Calculated properties

Within RPBE, monoclinic Sc2TaNbO8 [P2] is found to have an enthalpy of mixing ΔH_mix from the P2/c end members ScNbO4 and ScTaO4 of -0.084 meV atom⁻¹.